Relaxed structures from a DFT study of S at the coincidence interface of Cu(111) with two sheets of 2H-MoS2

They can include metastable forms and reference structures, such as a clean host or a free molecule. Learned potentials proposed many of the starting structures, and made any amorphous part.

A periodic cell (Cu113Mo24S49), relaxed in r2SCAN+rVV10 with the first 31 atoms held:
186
Lattice="-10.0695 4.3602 0 1.2587 -10.9005 0 0 0 24.2559" pbc="T T T"
Cu -2.632 -4.004 0.628
Cu -3.869 -6.248 0.667
Cu -1.297 -6.196 0.668
Cu -5.198 -4.065 0.668
Cu -0.071 -3.953 0.667
Cu -3.957 -1.812 0.667
Cu -1.402 -1.752 0.668
Cu 1.121 -10.512 0.813
Cu -2.593 -8.385 0.753
Cu -0.075 -8.361 0.813
Cu -6.429 -6.229 0.761
Cu -7.684 -4.04 0.813
Cu -8.876 -1.82 0.761
Cu -6.446 -1.847 0.753
Cu -7.65 0.378 0.776
Cu -5.177 0.36 0.776
Cu -2.661 0.397 0.761
Cu -6.398 2.511 0.776
Cu -8.927 2.58 0.753
S -2.632 -4.004 22.599
S -2.005 -9.454 22.706
S -7.037 -7.277 22.706
S -3.888 -6.867 22.655
S -0.783 -6.52 22.654
S -8.926 -4.731 22.714
S -5.735 -4.347 22.654
S -7.665 -1.823 22.706
S -4.483 -1.485 22.655
S -1.378 -1.145 22.654
S -9.595 0.699 22.655
S -6.408 1.083 22.722
Cu -2.608 -6.903 2.734
Cu -3.882 -4.748 2.697
Cu -1.37 -4.726 2.7
Cu -5.148 -2.588 2.737
Cu -2.644 -2.561 2.692
Cu -0.14 -2.545 2.732
Cu -1.363 -9.088 2.807
Cu -7.678 -6.912 2.807
Cu -5.134 -6.914 2.769
Cu -0.101 -6.9 2.783
Cu -6.398 -4.755 2.783
Cu -8.923 -4.737 2.849
Cu -7.663 -2.569 2.807
Cu -8.936 -0.365 2.766
Cu -6.412 -0.392 2.784
Cu -3.897 -0.392 2.761
Cu -1.395 -0.374 2.781
Cu -7.679 1.815 2.785
Cu -5.136 1.809 2.784
Cu -0.12 -9.84 4.843
Cu -3.877 -7.641 4.815
Cu -1.373 -7.636 4.82
Cu -7.654 -5.476 4.845
Cu -5.131 -5.468 4.819
Cu -2.629 -5.465 4.799
Cu -0.126 -5.464 4.817
Cu -8.923 -3.284 4.845
Cu -6.394 -3.304 4.829
Cu -3.879 -3.305 4.794
Cu -1.386 -3.296 4.8
Cu -7.671 -1.114 4.819
Cu -5.142 -1.131 4.805
Cu -2.638 -1.134 4.806
Cu -0.128 -1.125 4.815
Cu -8.943 1.07 4.807
Cu -6.408 1.067 4.806
Cu -3.89 1.063 4.811
Cu -7.665 3.253 4.821
Cu -7.677 0.332 6.841
Cu -5.15 0.327 6.836
Cu -6.406 2.519 6.847
Cu 1.144 -10.582 6.861
Cu -2.627 -8.375 6.865
Cu -0.116 -8.372 6.864
Cu -6.391 -6.209 6.879
Cu -3.879 -6.199 6.897
Cu -1.381 -6.194 6.896
Cu -7.652 -4.033 6.88
Cu -5.128 -4.033 6.899
Cu -2.631 -4.035 6.916
Cu -0.132 -4.028 6.885
Cu -6.398 -1.859 6.859
Cu -3.888 -1.87 6.878
Cu -1.388 -1.863 6.891
Cu -8.928 -1.838 6.876
Cu -2.646 0.319 6.858
Cu -8.94 2.506 6.856
Cu -1.391 -9.104 8.875
Cu -7.651 -6.966 8.889
Cu -5.122 -6.951 8.932
Cu -0.114 -6.896 8.929
Cu -8.905 -4.754 8.867
Cu -6.388 -4.778 8.945
Cu -7.661 -2.579 8.905
Cu -8.936 -0.37 8.917
Cu -6.421 -0.411 8.858
Cu -3.932 -0.432 8.901
Cu -1.398 -0.431 8.899
Cu -7.666 1.776 8.862
Cu -5.147 1.778 8.871
Cu -2.62 -6.94 8.978
Cu -3.882 -4.775 9.017
Cu -1.379 -4.75 9.008
Cu -5.155 -2.602 8.959
Cu -2.65 -2.592 9.002
Cu -0.128 -2.581 8.953
S -0.125 -9.857 10.742
Cu -6.404 1.035 10.848
Cu -7.653 -5.524 10.922
Cu -8.903 -3.3 10.919
Cu -7.677 -1.112 10.895
Cu -3.923 1.029 10.897
Cu -7.648 3.2 10.903
Cu -3.86 -7.743 10.989
Cu -1.325 -7.675 11.005
Cu -5.163 -5.565 11.042
Cu -0.054 -5.455 11.03
Cu -6.46 -3.342 10.981
Cu -5.229 -1.131 10.962
Cu -2.718 -1.136 11.024
Cu -0.111 -1.108 10.97
Cu -8.889 1.108 10.963
Cu -2.598 -5.528 11.081
Cu -3.944 -3.33 11.073
Cu -1.365 -3.267 11.065
S -3.679 -8.645 13.292
S -0.566 -8.25 13.333
S -8.68 -6.539 13.311
S -5.533 -6.106 13.325
S -7.425 -3.586 13.278
S -9.384 -1.052 13.319
S -6.168 -0.706 13.275
S -3.029 -0.369 13.318
S -8.098 1.841 13.282
S -2.431 -5.747 13.374
S -4.27 -3.247 13.357
S -1.175 -2.908 13.356
Mo -2 -9.41 14.876
Mo -7.019 -7.23 14.882
Mo -3.886 -6.86 14.921
Mo -0.749 -6.492 14.933
Mo -8.92 -4.681 14.862
Mo -5.772 -4.312 14.911
Mo -7.661 -1.781 14.869
Mo -4.505 -1.42 14.897
Mo -1.354 -1.065 14.906
Mo -9.55 0.759 14.908
Mo -6.399 1.127 14.857
Mo -2.625 -3.959 14.961
S -3.677 -8.705 16.439
S -0.525 -8.342 16.444
S -8.694 -6.489 16.435
S -7.473 -3.59 16.434
S -6.2 -0.683 16.426
S -3.038 -0.32 16.447
S -8.059 1.854 16.436
S -5.574 -6.136 16.464
S -2.424 -5.788 16.506
S -4.322 -3.217 16.487
S -1.135 -2.858 16.489
S -9.317 -1.055 16.462
S -3.912 -6.929 19.522
S -0.729 -6.565 19.523
S -5.801 -4.37 19.523
S -2.632 -4.003 19.476
S -4.525 -1.433 19.521
S -1.365 -1.076 19.524
S -9.529 0.71 19.522
S -2.006 -9.441 19.552
S -7.048 -7.284 19.552
S -8.925 -4.731 19.566
S -7.652 -1.828 19.552
S -6.408 1.083 19.558
Mo -2.429 -5.817 21.043
Mo -4.303 -3.273 21.043
Mo -1.163 -2.922 21.044
Mo -3.687 -8.724 21.109
Mo -0.539 -8.361 21.115
Mo -8.715 -6.553 21.116
Mo -5.573 -6.181 21.087
Mo -7.452 -3.638 21.115
Mo -9.345 -1.103 21.087
Mo -6.191 -0.731 21.108
Mo -3.047 -0.369 21.088
Mo -8.087 1.803 21.109

A periodic cell (Cu113Mo24S49), relaxed in r2SCAN+rVV10 with the first 31 atoms held:
186
Lattice="-10.0695 4.3602 0 1.2587 -10.9005 0 0 0 24.2559" pbc="T T T"
Cu -2.632 -4.004 0.628
Cu -3.869 -6.248 0.667
Cu -1.297 -6.196 0.668
Cu -5.198 -4.065 0.668
Cu -0.071 -3.953 0.667
Cu -3.957 -1.812 0.667
Cu -1.402 -1.752 0.668
Cu 1.121 -10.512 0.813
Cu -2.593 -8.385 0.753
Cu -0.075 -8.361 0.813
Cu -6.429 -6.229 0.761
Cu -7.684 -4.04 0.813
Cu -8.876 -1.82 0.761
Cu -6.446 -1.847 0.753
Cu -7.65 0.378 0.776
Cu -5.177 0.36 0.776
Cu -2.661 0.397 0.761
Cu -6.398 2.511 0.776
Cu -8.927 2.58 0.753
S -2.632 -4.004 22.599
S -2.005 -9.454 22.706
S -7.037 -7.277 22.706
S -3.888 -6.867 22.655
S -0.783 -6.52 22.654
S -8.926 -4.731 22.714
S -5.735 -4.347 22.654
S -7.665 -1.823 22.706
S -4.483 -1.485 22.655
S -1.378 -1.145 22.654
S -9.595 0.699 22.655
S -6.408 1.083 22.722
Cu -2.605 -6.896 2.733
Cu -3.884 -4.743 2.699
Cu -1.369 -4.722 2.698
Cu -5.149 -2.585 2.733
Cu -2.646 -2.554 2.699
Cu -0.145 -2.537 2.733
Cu -1.362 -9.082 2.806
Cu -7.683 -6.907 2.806
Cu -5.135 -6.909 2.762
Cu -0.1 -6.898 2.789
Cu -6.403 -4.754 2.789
Cu -7.663 -2.57 2.807
Cu -8.936 -0.362 2.76
Cu -6.411 -0.388 2.781
Cu -3.896 -0.387 2.761
Cu -1.396 -0.366 2.788
Cu -7.68 1.818 2.781
Cu -5.134 1.814 2.781
Cu -8.926 -4.733 2.853
Cu -3.875 -7.63 4.799
Cu -1.371 -7.627 4.829
Cu -5.132 -5.467 4.819
Cu -2.626 -5.452 4.798
Cu -0.123 -5.45 4.818
Cu -6.394 -3.298 4.83
Cu -3.883 -3.298 4.798
Cu -1.388 -3.288 4.797
Cu -7.672 -1.108 4.808
Cu -5.144 -1.128 4.797
Cu -2.642 -1.121 4.818
Cu -0.133 -1.112 4.828
Cu -8.948 1.08 4.796
Cu -6.409 1.075 4.795
Cu -3.887 1.071 4.809
Cu -7.667 3.261 4.809
Cu -0.123 -9.826 4.853
Cu -7.663 -5.472 4.853
Cu -8.923 -3.278 4.853
Cu -7.684 0.339 6.818
Cu -5.141 0.333 6.819
Cu -6.407 2.539 6.82
Cu 1.128 -10.563 6.886
Cu -2.627 -8.361 6.856
Cu -0.115 -8.361 6.888
Cu -6.403 -6.2 6.875
Cu -3.874 -6.185 6.885
Cu -1.376 -6.174 6.901
Cu -7.656 -4.026 6.887
Cu -5.132 -4.029 6.902
Cu -2.636 -4.016 6.92
Cu -0.139 -4.006 6.883
Cu -6.399 -1.852 6.854
Cu -3.893 -1.86 6.883
Cu -8.928 -1.829 6.876
Cu -1.395 -1.848 6.899
Cu -2.64 0.338 6.875
Cu -8.946 2.521 6.854
Cu -6.411 -0.411 8.82
Cu -7.693 1.802 8.82
Cu -5.134 1.809 8.821
Cu -1.383 -9.102 8.904
Cu -7.671 -6.935 8.903
Cu -5.126 -6.904 8.902
Cu -0.116 -6.907 8.943
Cu -6.397 -4.759 8.944
Cu -8.928 -4.748 8.91
Cu -7.664 -2.564 8.903
Cu -8.965 -0.374 8.9
Cu -3.889 -0.422 8.899
Cu -1.395 -0.395 8.942
Cu -2.619 -6.919 8.97
Cu -3.883 -4.75 9.018
Cu -1.382 -4.733 9.016
Cu -5.155 -2.586 8.969
Cu -2.647 -2.575 9.016
Cu -0.135 -2.557 8.967
S -6.409 1.064 10.675
Cu -0.132 -9.816 10.92
Cu -7.683 -5.501 10.922
Cu -8.904 -3.295 10.922
Cu -7.672 -1.105 10.89
Cu -3.903 1.061 10.891
Cu -7.66 3.236 10.893
Cu -3.847 -7.699 10.982
Cu -1.322 -7.678 10.987
Cu -5.165 -5.547 11.031
Cu -0.051 -5.448 11.029
Cu -6.46 -3.331 10.987
Cu -5.216 -1.131 10.978
Cu -2.694 -1.071 11.028
Cu -0.125 -1.057 10.983
Cu -8.915 1.126 10.977
Cu -2.602 -5.51 11.082
Cu -3.944 -3.304 11.081
Cu -1.362 -3.246 11.081
S -3.672 -8.693 13.315
S -0.558 -8.356 13.282
S -5.548 -6.154 13.323
S -7.436 -3.636 13.283
S -9.39 -1.103 13.321
S -6.172 -0.772 13.317
S -3.035 -0.416 13.321
S -8.129 1.793 13.314
S -9.979 4.321 13.281
S -2.438 -5.796 13.367
S -4.278 -3.29 13.367
S -1.188 -2.949 13.366
Mo -1.999 -9.464 14.881
Mo -7.04 -7.274 14.881
Mo -3.894 -6.906 14.918
Mo -0.755 -6.559 14.916
Mo -8.928 -4.737 14.867
Mo -5.782 -4.364 14.916
Mo -7.675 -1.835 14.882
Mo -4.513 -1.472 14.917
Mo -1.367 -1.109 14.914
Mo -9.566 0.707 14.917
Mo -6.411 1.076 14.863
Mo -2.634 -4.011 14.964
S -3.684 -8.75 16.438
S -0.529 -8.391 16.44
S -8.705 -6.537 16.44
S -7.482 -3.644 16.441
S -6.213 -0.731 16.439
S -8.075 1.81 16.438
S -5.585 -6.189 16.462
S -2.423 -5.847 16.497
S -4.33 -3.275 16.496
S -1.149 -2.909 16.495
S -9.343 -1.116 16.462
S -3.045 -0.366 16.461
S -3.912 -6.93 19.521
S -0.73 -6.567 19.525
S -5.801 -4.372 19.525
S -2.632 -4.005 19.475
S -4.525 -1.435 19.521
S -1.365 -1.078 19.525
S -9.529 0.709 19.521
S -2.007 -9.442 19.551
S -7.048 -7.286 19.552
S -8.926 -4.732 19.565
S -7.653 -1.829 19.552
S -6.408 1.082 19.558
Mo -2.43 -5.817 21.043
Mo -4.303 -3.274 21.043
Mo -1.164 -2.924 21.043
Mo -3.687 -8.724 21.109
Mo -0.539 -8.364 21.115
Mo -8.715 -6.553 21.115
Mo -5.573 -6.184 21.087
Mo -7.453 -3.639 21.115
Mo -9.344 -1.102 21.087
Mo -6.191 -0.732 21.109
Mo -3.048 -0.369 21.087
Mo -8.088 1.801 21.109

A periodic cell (Cu113Mo24S49), relaxed in r2SCAN+rVV10 with the first 31 atoms held:
186
Lattice="-10.0695 4.3602 0 1.2587 -10.9005 0 0 0 24.2559" pbc="T T T"
Cu -2.632 -4.004 0.628
Cu -3.869 -6.248 0.667
Cu -1.297 -6.196 0.668
Cu -5.198 -4.065 0.668
Cu -0.071 -3.953 0.667
Cu -3.957 -1.812 0.667
Cu -1.402 -1.752 0.668
Cu 1.121 -10.512 0.813
Cu -2.593 -8.385 0.753
Cu -0.075 -8.361 0.813
Cu -6.429 -6.229 0.761
Cu -7.684 -4.04 0.813
Cu -8.876 -1.82 0.761
Cu -6.446 -1.847 0.753
Cu -7.65 0.378 0.776
Cu -5.177 0.36 0.776
Cu -2.661 0.397 0.761
Cu -6.398 2.511 0.776
Cu -8.927 2.58 0.753
S -2.632 -4.004 22.599
S -2.005 -9.454 22.706
S -7.037 -7.277 22.706
S -3.888 -6.867 22.655
S -0.783 -6.52 22.654
S -8.926 -4.731 22.714
S -5.735 -4.347 22.654
S -7.665 -1.823 22.706
S -4.483 -1.485 22.655
S -1.378 -1.145 22.654
S -9.595 0.699 22.655
S -6.408 1.083 22.722
Cu -2.607 -6.892 2.732
Cu -3.881 -4.735 2.694
Cu -1.367 -4.718 2.7
Cu -5.151 -2.577 2.738
Cu -2.646 -2.551 2.7
Cu -0.142 -2.535 2.731
Cu -1.365 -9.077 2.81
Cu -7.682 -6.902 2.805
Cu -5.135 -6.905 2.761
Cu -0.102 -6.892 2.787
Cu -8.93 -4.727 2.849
Cu -6.401 -4.746 2.783
Cu -7.666 -2.562 2.813
Cu -8.934 -0.361 2.762
Cu -6.411 -0.386 2.783
Cu -3.897 -0.381 2.767
Cu -1.399 -0.364 2.783
Cu -7.679 1.822 2.781
Cu -5.135 1.816 2.781
Cu -3.879 -7.621 4.798
Cu -1.374 -7.614 4.824
Cu -7.663 -5.458 4.841
Cu -5.129 -5.451 4.806
Cu -2.63 -5.443 4.801
Cu -0.122 -5.442 4.819
Cu -6.395 -3.29 4.829
Cu -3.881 -3.287 4.8
Cu -1.384 -3.279 4.798
Cu -7.671 -1.098 4.824
Cu -5.144 -1.117 4.809
Cu -2.64 -1.114 4.82
Cu -0.136 -1.103 4.814
Cu -8.945 1.084 4.797
Cu -6.409 1.08 4.798
Cu -3.892 1.08 4.819
Cu -7.667 3.268 4.808
Cu -0.127 -9.821 4.852
Cu -8.93 -3.27 4.853
Cu -2.627 -8.346 6.85
Cu -5.148 0.344 6.838
Cu -7.675 0.353 6.841
Cu -8.952 2.528 6.833
Cu -6.402 2.54 6.822
Cu 1.124 -10.548 6.87
Cu -0.124 -8.349 6.881
Cu -6.398 -6.178 6.853
Cu -3.88 -6.172 6.887
Cu -1.377 -6.16 6.899
Cu -7.662 -4.007 6.879
Cu -5.13 -4.01 6.893
Cu -2.631 -4.001 6.92
Cu -0.129 -4 6.889
Cu -8.929 -1.815 6.885
Cu -6.398 -1.84 6.865
Cu -3.89 -1.844 6.894
Cu -1.393 -1.836 6.895
Cu -2.649 0.348 6.883
Cu -7.704 -6.905 8.841
Cu -7.679 1.796 8.824
Cu -5.129 1.8 8.841
Cu -1.379 -9.081 8.897
Cu -5.116 -6.908 8.887
Cu -0.116 -6.884 8.941
Cu -8.931 -4.728 8.899
Cu -6.385 -4.716 8.918
Cu -7.666 -2.545 8.907
Cu -6.411 -0.376 8.867
Cu -3.91 -0.395 8.924
Cu -1.407 -0.384 8.945
Cu -8.936 -0.342 8.93
Cu -2.622 -6.907 8.961
Cu -3.879 -4.739 9.016
Cu -1.371 -4.721 9.016
Cu -5.155 -2.558 8.972
Cu -2.656 -2.561 9.021
Cu -0.156 -2.554 8.953
S -7.709 3.284 10.702
Cu -6.404 1.079 10.84
Cu -0.133 -9.796 10.91
Cu -7.688 -5.452 10.905
Cu -8.911 -3.281 10.915
Cu -7.664 -1.075 10.902
Cu -3.916 1.074 10.883
Cu -3.825 -7.695 10.973
Cu -1.323 -7.658 10.982
Cu -5.144 -5.516 11.041
Cu -0.042 -5.426 11.038
Cu -6.46 -3.309 10.986
Cu -5.226 -1.086 10.984
Cu -2.695 -1.063 11.042
Cu -0.155 -1.037 10.998
Cu -8.887 1.14 10.993
Cu -2.592 -5.493 11.076
Cu -3.949 -3.301 11.082
Cu -1.36 -3.237 11.08
S -3.695 -8.737 13.29
S -0.555 -8.393 13.268
S -5.532 -6.164 13.349
S -7.429 -3.667 13.286
S -9.388 -1.14 13.325
S -6.172 -0.794 13.295
S -3.032 -0.455 13.312
S -8.135 1.707 13.34
S -9.971 4.273 13.286
S -2.433 -5.828 13.366
S -4.275 -3.319 13.37
S -1.184 -2.99 13.373
Mo -3.886 -6.942 14.918
Mo -0.753 -6.598 14.912
Mo -8.925 -4.776 14.857
Mo -5.777 -4.391 14.922
Mo -7.671 -1.867 14.884
Mo -4.512 -1.504 14.915
Mo -1.364 -1.146 14.91
Mo -9.571 0.66 14.933
Mo -6.408 1.031 14.874
Mo -3.263 1.401 14.863
Mo -8.288 3.58 14.874
Mo -2.633 -4.046 14.969
S -0.53 -8.435 16.428
S -8.695 -6.575 16.43
S -7.486 -3.68 16.441
S -6.208 -0.77 16.445
S -8.072 1.77 16.447
S -4.935 2.114 16.436
S -5.58 -6.226 16.461
S -2.418 -5.886 16.498
S -4.326 -3.302 16.501
S -1.155 -2.94 16.504
S -9.341 -1.165 16.468
S -3.044 -0.393 16.451
S -3.912 -6.931 19.522
S -0.73 -6.568 19.525
S -5.801 -4.373 19.524
S -2.632 -4.007 19.476
S -4.525 -1.436 19.521
S -1.365 -1.078 19.523
S -9.529 0.708 19.521
S -2.007 -9.443 19.552
S -7.048 -7.287 19.552
S -8.926 -4.734 19.565
S -7.652 -1.83 19.553
S -6.408 1.081 19.558
Mo -2.43 -5.819 21.044
Mo -4.303 -3.275 21.043
Mo -1.163 -2.924 21.043
Mo -3.687 -8.724 21.109
Mo -0.538 -8.364 21.115
Mo -8.716 -6.554 21.115
Mo -5.573 -6.183 21.088
Mo -7.452 -3.641 21.114
Mo -9.345 -1.103 21.088
Mo -6.191 -0.733 21.109
Mo -3.047 -0.37 21.087
Mo -8.088 1.8 21.109

A periodic cell (Cu113Mo24S49), relaxed in r2SCAN+rVV10 with the first 31 atoms held:
186
Lattice="-10.0695 4.3602 0 1.2587 -10.9005 0 0 0 24.2559" pbc="T T T"
Cu -2.632 -4.004 0.628
Cu -3.869 -6.248 0.667
Cu -1.297 -6.196 0.668
Cu -5.198 -4.065 0.668
Cu -0.071 -3.953 0.667
Cu -3.957 -1.812 0.667
Cu -1.402 -1.752 0.668
Cu 1.121 -10.512 0.813
Cu -2.593 -8.385 0.753
Cu -0.075 -8.361 0.813
Cu -6.429 -6.229 0.761
Cu -7.684 -4.04 0.813
Cu -8.876 -1.82 0.761
Cu -6.446 -1.847 0.753
Cu -7.65 0.378 0.776
Cu -5.177 0.36 0.776
Cu -2.661 0.397 0.761
Cu -6.398 2.511 0.776
Cu -8.927 2.58 0.753
S -2.632 -4.004 22.599
S -2.005 -9.454 22.706
S -7.037 -7.277 22.706
S -3.888 -6.867 22.655
S -0.783 -6.52 22.654
S -8.926 -4.731 22.714
S -5.735 -4.347 22.654
S -7.665 -1.823 22.706
S -4.483 -1.485 22.655
S -1.378 -1.145 22.654
S -9.595 0.699 22.655
S -6.408 1.083 22.722
Cu -2.617 -6.88 2.726
Cu -3.896 -4.723 2.689
Cu -1.377 -4.698 2.688
Cu -5.161 -2.566 2.739
Cu -2.657 -2.538 2.703
Cu -0.148 -2.518 2.738
Cu -1.374 -9.069 2.806
Cu -7.691 -6.888 2.812
Cu -5.147 -6.891 2.759
Cu -0.111 -6.877 2.778
Cu -8.94 -4.716 2.849
Cu -6.414 -4.733 2.788
Cu -7.676 -2.546 2.806
Cu -6.417 -0.373 2.787
Cu -3.903 -0.373 2.768
Cu -1.406 -0.356 2.788
Cu -8.94 -0.34 2.76
Cu -7.686 1.836 2.784
Cu -5.143 1.827 2.781
Cu -3.898 -7.597 4.789
Cu -1.392 -7.594 4.808
Cu -5.157 -5.424 4.81
Cu -2.65 -5.409 4.768
Cu -0.14 -5.408 4.796
Cu -6.422 -3.255 4.829
Cu -3.906 -3.259 4.802
Cu -1.405 -3.251 4.798
Cu -8.951 -3.239 4.841
Cu -7.688 -1.068 4.82
Cu -5.159 -1.092 4.814
Cu -2.656 -1.088 4.837
Cu -0.149 -1.079 4.832
Cu -8.955 1.116 4.809
Cu -6.419 1.107 4.805
Cu -3.904 1.097 4.818
Cu -7.683 3.296 4.814
Cu -0.144 -9.804 4.85
Cu -7.689 -5.429 4.851
Cu -2.659 -8.321 6.834
Cu -3.913 -6.124 6.85
Cu -1.406 -6.108 6.837
Cu -7.693 0.4 6.847
Cu -5.169 0.379 6.848
Cu -6.434 2.582 6.825
Cu 1.098 -10.518 6.888
Cu -0.15 -8.324 6.861
Cu -6.439 -6.142 6.866
Cu -7.696 -3.965 6.881
Cu -5.171 -3.961 6.895
Cu -2.667 -3.955 6.902
Cu -0.154 -3.947 6.881
Cu -8.952 -1.764 6.862
Cu -6.424 -1.793 6.871
Cu -3.915 -1.799 6.915
Cu -1.414 -1.793 6.922
Cu -2.669 0.383 6.907
Cu -8.97 2.576 6.864
Cu -0.132 -6.817 8.848
Cu -5.204 1.847 8.845
Cu -1.432 -9.054 8.906
Cu -7.71 -6.863 8.906
Cu -5.177 -6.857 8.875
Cu -2.682 -6.83 8.851
Cu -8.966 -4.7 8.898
Cu -6.432 -4.687 8.928
Cu -7.698 -2.5 8.902
Cu -8.967 -0.28 8.919
Cu -6.444 -0.331 8.88
Cu -7.714 1.869 8.858
Cu -3.921 -4.677 8.985
Cu -1.408 -4.622 8.964
Cu -5.19 -2.51 8.985
Cu -2.686 -2.493 9.03
Cu -0.16 -2.464 8.987
Cu -3.95 -0.329 8.974
Cu -1.435 -0.318 8.994
S -1.407 -7.45 10.722
Cu -6.473 1.15 10.845
Cu -6.429 -7.57 10.879
Cu -3.947 -7.608 10.885
Cu -7.722 -5.391 10.914
Cu -8.959 -3.215 10.89
Cu -7.717 -1.029 10.893
Cu -0.199 -9.7 10.998
Cu -5.196 -5.463 10.994
Cu -2.654 -5.396 11.044
Cu -0.09 -5.35 11.001
Cu -6.503 -3.262 10.99
Cu -5.273 -1.053 11.022
Cu -0.151 -0.947 11.033
Cu -4.017 1.128 10.966
Cu -8.926 1.205 10.986
Cu -3.969 -3.256 11.079
Cu -1.386 -3.17 11.076
Cu -2.727 -0.994 11.071
S -0.396 -8.611 13.336
S -5.473 -6.325 13.296
S -7.335 -3.811 13.294
S -9.29 -1.273 13.287
S -6.067 -0.925 13.291
S -8.026 1.618 13.273
S -4.814 1.992 13.278
S -9.895 4.138 13.313
S -2.36 -5.938 13.359
S -4.196 -3.435 13.368
S -1.106 -3.096 13.366
S -2.939 -0.592 13.355
Mo -6.311 0.906 14.847
Mo -3.805 -7.084 14.883
Mo -0.659 -6.74 14.881
Mo -8.809 -4.922 14.9
Mo -5.684 -4.533 14.912
Mo -7.579 -1.995 14.87
Mo -4.424 -1.636 14.933
Mo -1.277 -1.283 14.941
Mo -9.473 0.532 14.893
Mo -3.156 1.251 14.9
Mo -8.202 3.446 14.873
Mo -2.546 -4.173 14.955
S -0.429 -8.551 16.448
S -5.48 -6.369 16.443
S -7.367 -3.793 16.449
S -9.26 -1.289 16.433
S -6.132 -0.888 16.436
S -7.981 1.628 16.421
S -4.857 1.989 16.425
S -2.332 -6.027 16.464
S -4.238 -3.447 16.499
S -1.049 -3.098 16.495
S -2.959 -0.537 16.489
S -9.852 4.174 16.463
S -3.908 -6.934 19.522
S -0.727 -6.57 19.525
S -5.798 -4.377 19.525
S -2.628 -4.01 19.476
S -4.523 -1.439 19.522
S -1.362 -1.082 19.525
S -9.525 0.704 19.522
S -2.004 -9.445 19.552
S -7.044 -7.29 19.553
S -8.923 -4.736 19.565
S -7.651 -1.833 19.551
S -6.405 1.078 19.559
Mo -2.428 -5.82 21.044
Mo -4.3 -3.277 21.043
Mo -1.162 -2.927 21.043
Mo -3.685 -8.727 21.11
Mo -0.537 -8.366 21.115
Mo -8.713 -6.556 21.115
Mo -5.571 -6.186 21.088
Mo -7.452 -3.641 21.115
Mo -9.343 -1.106 21.088
Mo -6.19 -0.735 21.109
Mo -3.046 -0.371 21.087
Mo -8.085 1.799 21.109
